Calculated properties

At the r2SCAN ΔSCF on HSE06 geometries level, an O atom (bonded to 3 Al at 1.73 to 1.91 Å; 2.2 Å from the defect's centre; 5.2 Å into the amorphous Al2O3 from the interface) at an O vacancy (charge 0; 4.4 Å into the amorphous Al2O3 from the interface) in a stack of amorphous Al₂O₃/amorphous SiO₂ heterostructure (remark: atoms' shifts narrowly missed their lab check; one small model of the interface; includes a wider rearrangement of the stack; atoms move off their sites) shows a defect-induced shift in the O 1s binding energy of the same atom of -0.59 eV.
At the RPBE//r2SCAN+rVV10 level, Si(100)-(2×1) with one OH and one H on each dimer, all OH on the same side of the dimer row, after replacing 2.5 OH per nm² by F (1.18 nm² surface cell) (remark: r2SCAN+rVV10 missed its lab check on level shifts) shows a vacuum-level shift ΔE_vac from the unmodified surface, with the slab-interior potential as reference of 0.72 eV.
According to DFT (PBEsol), Be+Si co-substituted rocksalt AlN (cation-site fractions: 12.5% Be, 12.5% Si) (zero pressure, one Al₃₆Be₆Si₆N₄₈ SQS) (remark: the same calculation in r2SCAN+rVV10 missed its lab check) has a ΔE relative to wurtzite of 306.6 meV per formula unit.
According to rev-vdW-DF2, pseudomorphic Cu on monolayer h-BN (remark: the same calculation in r2SCAN+rVV10 missed its lab check on wetting) has a ΔE_f (ML 1) per atom vs. unstrained bulk metal, negative for wetting of 0.78 eV, a layer-resolved formation energy per atom, ML 2, relative to unstrained bulk metal of 0.17 eV, a layer-resolved formation energy per atom, ML 3, relative to unstrained bulk metal of 0.00 eV, a difference in surface energy between the 1 ML-covered and clean substrate, film atoms referenced to the bulk metal of 2.30 J/m^2 and an adsorption energy per atom of the first monolayer, free-atom reference (positive = exothermic) of 2.81 eV.
According to RPBE-D3(0) on r2SCAN+rVV10 geometries, one O₂ molecule on unsupported monolayer h-BN containing a four-vacancy cluster (one N site and its three first neighbors) with substitutional O at its 6 edge sites (at the equilibrium physisorption geometry) has a magnetic moment from the integrated net spin density of 2 μ_B.
At the scalar-relativistic Hartree-Fock level, a neutral Se atom interacting with a neutral Re atom in vacuum (lowest-lying state found, measured from the free-atom dissociation limit) (remark: not checked against measurements; lacks spin-orbit coupling, which matters here) shows a potential energy of interaction with the atoms 1.6 Å apart of 14.26 eV, a potential energy of interaction with the atoms 1.8 Å apart of 4.373 eV, a potential energy of interaction with the atoms 2 Å apart of 0.313 eV and a potential energy of interaction with the atoms 2.2 Å apart of -1.023 eV.
At the r2SCAN + spin-orbit coupling level, Zr₃Pd₄ in R3̄ (DFT-r2SCAN optimised crystal structure) shows an areal ballistic conductance for transport normal to the (0001) plane of 0.434 ×10¹⁵ S/m², an areal ballistic conductance for transport normal to the (101̄0) plane of 0.303 ×10¹⁵ S/m², an areal ballistic conductance for transport normal to the (112̄0) plane of 0.301 ×10¹⁵ S/m² and an areal ballistic conductance for transport normal to the (101̄1) plane of 0.412 ×10¹⁵ S/m².
At the hybrid DFT (HSE06) level, a complex of hafnium-site tungsten and a vacancy on the oxygen sublattice (W_Hf–V_O) in monoclinic HfO₂ in P2₁/c (ground-state structure at each charge state q) (remark: not checked against measurements) shows a relaxation volume for q = +1, E_F at the VBM of -5.1 Å³ and a ΔV_rel (q = +1, E_F = E_C) of -5.0 Å³.
At the PBE0-D3(BJ) level, the gas-phase reaction Hf(NiPr2)(OMe)3 → HfH(OMe)3 + iPrN=CMe2 (remark: not checked against measurements; the saddle lies below the separated products) shows a single-step barrier height in enthalpy at 298 K of 162.9 kJ mol⁻¹ and a one-step entropy change on activation at 298 K and 1 bar of -20 J/(mol K).
According to r2SCAN + transition-state theory, oxygen vacancy in amorphous InGaZnO₄ (168-atom cell, configuration 5) (remark: a learned potential made the glass; not checked against measurements; corrected for the glass's own relaxation) has a log10 diffusion coefficient (cm²/s) of the defect with charge +2 at T = 100 °C of -17.8, a log10 diffusion coefficient (cm²/s) of the defect with charge +2 at T = 200 °C of -14.4, a log10 diffusion coefficient (cm²/s) of the defect with charge +2 at T = 300 °C of -12.1 and a log10 diffusion coefficient (cm²/s) of the defect with charge +2 at T = 400 °C of -10.5.
According to hybrid DFT (HSE06), a vacancy on the gallium sublattice (V_Ga) in β-Ga₂O₃ (charge 0, spin 1/2, on the Ga site with 4 O at a mean 1.84 Å, about C1 symmetry, nucleus: Ga with 6 O at 1.92 to 2.20 Å, 2.2 Å from the atom with the most spin) (remark: this charge is never the stable one; the isotropic part lacks core polarization) has a ⁶⁹Ga A-tensor eigenvalue of least magnitude of -16.7 MHz, an intermediate-magnitude principal value of the ⁶⁹Ga hyperfine tensor of -18.6 MHz and a ⁶⁹Ga A-tensor eigenvalue of largest magnitude of -18.6 MHz.
At the r2SCAN+rVV10//rev-vdW-DF2 level, decomposition of adsorbed AlH(CH₃)₂Br to adsorbed AlH(CH₃)Br and adsorbed CH₃ on Al/Sc-terminated Al₃Sc(111) (remark: the same calculation in rev-vdW-DF2 missed its lab check; only an estimate, as no saddle converged; further bonds break past the saddle) shows an activation barrier relative to the adsorbed reactant of 0.95 eV.
According to DFT (r2SCAN), S segregated to the coincidence interface between Rh(111) and N-terminated wurtzite AlN(0001̄) (one impurity atom per 0.75 nm², near-coincidence match of 4:3 surface cells, in-plane rotation 30°, misfit accommodated by straining AlN -0.1% and -0.1%) (remark: this method missed its lab check; an idealized interface, with no sites tried inside the AlN; includes a transfer of charge that parted faces wouldn't have) has an effect of solute on work of separation, per solute atom, Rice-Wang (positive = cohesion-enhancing, negative = embrittling), AlN-side fracture surface carrying the solute of -0.26 eV and a solute-induced change in the work of separation per unit area, with the solute left on the AlN fracture surface of -0.06 J/m^2.
At the HSE06 ΔSCF on r2SCAN+rVV10 geometries level, a surface N atom (bonded to 2 Si, and to Si of the adsorbate; 0.2 Å below the adsorbate-free surface's top heavy atom) beside reacted SiH2Cl2 (split into ClH2Si (on N and Si) and Cl (on Si)) on clean β-Si₃N₄(0001) surface (areal coverage of 0.67 per square nanometer) (remark: its lab check passed, but had no case like this; the surface is metastable, as it has a lower form; other products may be lower) shows a N 1s binding energy (referenced to the vacuum level of the adsorbate-free surface, calibrated to one measured line) of 403.64 eV and a ΔBE(N 1s) vs. the substrate peak of 0.98 eV.
According to LAK + Boltzmann transport with a constant relaxation time, ScNiC₂ in P4/nmm (DFT-r2SCAN optimised crystal structure) (remark: the same calculation in r2SCAN missed its lab check on Hall coefficients for a constant mean free path; the mean Hall coefficient's sign depends on the scattering that is assumed) has an ordinary Hall effect (OHE) coefficient in a weak a-axis magnetic field at 295 K (negative for electrons) of 1.04 ×10⁻¹⁰ m³/C, a 295 K low-field ordinary Hall coefficient (B along c, electrons negative, holes positive) of 1.73 ×10⁻¹⁰ m³/C and a direction-averaged ordinary low-field Hall coefficient R_H at 295 K (negative for electrons) of 1.27 ×10⁻¹⁰ m³/C.
According to ωB97X-D3(BJ), gaseous YMe3⁻ (doublet, anion of: trimethylyttrium) has a vibrational zero-point energy of 2.675 eV.
At the optB88-vdW//PBE0-D3(BJ) level, the gas-phase reaction Al(N(CH3)2)2(CH3) → AlH(N(CH3)2)(CH3) + CH3NCH2 (remark: the same calculation in ωB97M-V missed its lab check on main-group barriers; the saddle lies below the separated products) shows an activation enthalpy of an individual reaction step at 298 K of 152.9 kJ mol⁻¹.
At the DFT (r2SCAN) level, AlN in P6₃mc (wurtzite-type, sheared along [0001] on (112̄0) with the remaining stresses relaxed to zero) (remark: past the first instability in r2SCAN) shows a normal strain ε_n across the shear plane at γ = 28% of -5.4 %, a normal strain ε_n across the shear plane at γ = 31.5% of -8.0 % and a normal strain ε_n across the shear plane at γ = 35% of -19.5 %.
According to hybrid DFT (HSE06), Ce on Pb's site in Pb2ZrTiO6 in R3m (on the 3a site with 9 O neighbours at a mean 2.77 Å) (remark: less sure for a partly filled d or f shell; the host's gap is unsure; not checked against measurements) has a trap level E_t − E_v (+/2+) of 1.10 eV, a trap depth E_c − E_t (+/2+) of 2.83 eV, a trap level E_t − E_v (0/+) of 3.20 eV and a trap depth E_c − E_t (0/+) of 0.73 eV.
At the optB86b-vdW level, a bilayer of WSSe (Se-W-S from the bottom) on MoSSe (Se-Mo-S from the bottom) in AbA BcB stacking (sites lettered from the bottom, anions in capitals, strained to a common lattice) (remark: not checked against measurements; sensitive to the choice of valence shells) shows an interlayer spacing d (between the facing atomic planes) of 3.138 Å.
At the r2SCAN+rVV10 level, a surface Si atom (bonded to 4 O, and to S of the adsorbate; 1.5 Å below the adsorbate-free surface's top heavy atom) beside intact adsorbed H2S on dried amorphous SiO2, with strained, exposed Si and 1.4 free OH per nm² (coverage 0.69 per nm²) (remark: one small patch, and a learned potential made the glass; the surface is metastable, as it has a lower form) shows a shortest Si–O bond length of 1.68 Å, a longest Si–O bond length of 1.73 Å and a Si–S bond length to the adsorbate of 2.41 Å.
At the ωB97M-V//ωB97X-D3(BJ) level, the reaction SeO₂Br₂(g) + e⁻ → SeOBr₂(g) + O⁻(g) (remark: not checked against measurements) shows a thermochemical onset at 0 K of 0.72 eV.
According to CCSD(T)//ωB97X-D3(BJ), the gas-phase dissociative ionization e⁻ + Mo(CO)(PH3) → Mo(PH3) + CO⁺ + 2 e⁻ (remark: not checked against measurements; some of this molecule's thresholds have a large triples correction; a ground state's spin is unsure; a species has a lower, rearranged form; the neutral has a lower form) has a thermochemical onset at 0 K of 15.33 eV.
According to transition-state theory on r2SCAN+rVV10, the reaction Ru(cymene)(chd) → C16H21Ru* + H* (by C-H scission; Ru(cymene)(chd) = (1,3-cyclohexadiene)(p-cymene)ruthenium) on clean (0001) surface of ruthenium (1.01 nm² surface unit cell, gas-phase pressure of 10 Pa) (remark: this method missed its lab check on sticking probabilities; a higher saddle may lie on the way; crowded by its periodic images; the adsorbed molecule has a nearly broken bond; with estimated vibrations) has an E_a(from adsorbed state, 250 °C) in the Arrhenius rate law of 0.86 eV, a log10 of the first-order pre-exponential factor for reaction of the adsorbed species in s⁻¹ at 250 °C of 12.7 and a log10 of the rate constant from the adsorbed state in s⁻¹ at 250 °C of 4.4.
According to ωB97M-V//ωB97X-D3(BJ), the reaction ZnH(SH)(g) + e⁻ → Zn(SH)(g) + H⁻(g) (remark: not checked against measurements) has a thermochemical onset at 0 K of 2.61 eV.
According to RPBE ΔSCF on r2SCAN+rVV10 geometries, a C atom (bonded to H and 2 O) of intact adsorbed HCOOH on pristine cobalt (0001) substrate (areal coverage of 1.19 per square nanometer) has a C 1s binding energy (referenced to the Fermi level, calibrated to one measured line) of 287.23 eV.
At the transition-state theory on optB88-vdW//r2SCAN+rVV10 level, the reaction [C5H4N]* + Hf(NEtMe)4 → NEtMe* + [C5H4N]Hf(NEtMe)3* (Hf(NEtMe)4 = tetrakis(ethylmethylamido)hafnium) at a full inhibitor layer of pyridine (bound by pyridine → C5H4N* + ½ H2; 4.7 per nm²), less one molecule per cell, on bare W(110) (1.48 nm² cell, gas at 10 Pa) (remark: not checked against measurements; from a constrained structure, not a true saddle; with estimated vibrations) shows a log10 of the rate constant from the adsorbed state in s⁻¹ at 250 °C of -18.9.
At the HSE06 on r2SCAN geometries level, the intrinsic stacking fault (ISF) on (111) in GaP in F4̄3m (ε_⊥ = −3% (tension positive), energies as enthalpies at the resulting constant normal stress) (remark: not checked against measurements) shows a fault energy per unit area of 58.4 mJ/m².
At the r2SCAN + spin-orbit coupling + Boltzmann transport with a constant mean free path level, La₅RuPb₃ in P6₃/mcm (DFT-r2SCAN optimised crystal structure) (remark: the same calculation in r2SCAN missed its lab check; the mean Hall coefficient's sign depends on the scattering that is assumed; so anisotropic that a polycrystal's value can lie far from the mean) shows an apparent Hall density at T = 295 K based on the magnitude of the average R_H of 1.10 ×10²² cm⁻³ and a Hall mobility per nm of mean free path at 295 K of 1.19 cm2/V·s.
According to LAK on r2SCAN geometries, an O atom (bonded to 3 In and 1 Ga at 1.92 to 2.27 Å) in amorphous In-Ga-Zn oxide (In:Ga:Zn = 4:2:3) (defect-free, quenched sample 3) (remark: such values missed their lab check; a learned potential made the glass) has a C_Q(¹⁷O) of -1.88 MHz.
At the DFT (r2SCAN) level, a complex of gallium-site boron and an interstitial hydrogen atom (B_Ga–Hᵢ) in wurtzite GaN (charge +1, Cs symmetry, local vibrational mode: the 4th highest of 13, a bend or wag of H across its bond to N) shows a harmonic vibrational frequency shift on substituting ¹⁰B for the defect's ¹¹B of 2.8 cm-1.
According to HSE06 on r2SCAN geometries, an O atom (bonded to 2 In, 1 Ga and 1 Zn; 2.77 Å from the defect) at interstitial H (charge -1; as H on metal; nearest metals In at 1.7 Å, Ga at 2.5 Å, Ga at 2.6 Å, Zn at 3.2 Å and Ga at 3.3 Å) in amorphous In-Ga-Zn oxide (In:Ga:Zn = 2:2:1) (remark: such values missed their lab check; a learned potential made the glass; usually not the lowest form at this charge; includes a lasting rearrangement of the glass) has a C_Q(¹⁷O) of 6.53 MHz.